{"formula": "MoPoTe", "sg": "Pnma, No. 62", "xc": "r2SCAN", "volume [Å³/atom]": 28.2}